formula  symmetry  theory  result
C3H14Cl5N  Cc  r2SCAN+rVV10  hole mass (along a) 6.2 m_e; hole mass (normal to the ab plane) 22 m_e; hole mass (along b) 24 m_e
Ca₂In₆O₁₂Ra  P-6  DFT-r2SCAN  hole mass (in the ab plane) 6.0 m_e; hole mass (along c) 6.4 m_e